Calculations on V3S4 (trivanadium tetrasulfide) (P6_3/m) (-0.8% uniaxial strain along [11-20]) with PBE yield a density of states within about 0.4 eV of the Fermi level of 0.599 states/eV per atom, an energy relative to the unstrained cell of 0.398 meV/atom and a uniaxial stress, positive in tension of -0.964 GPa.